NbTi2MoS8 [P-6m2] (+1.6% uniaxial strain along [11-20]) was studied in r²SCAN, where its theoretical VBM–CBM gap equals 0.00 eV.
Within PET-MAD-S 1.6 (machine-learned potential), CdPbAs2 [P-4m2] (at 4 GPa) is found to have a min. optical phonon freq. at Γ (imag. as negative) of 25.17 cm⁻¹.